DFT results

amorphous SiO2 with 4.1 OH per 100 Å² of surface, bis(diethylamino)silane adsorbed, 1.45 nm² cell / ωB97M-V//r²SCAN+rVV10 (remark: not checked against measurements; one patch of a glass that a learned potential made; the reference surface relaxed to a lower form; the slab has a lower form) / E_ads of the molecule (negative = bound) -1.16 eV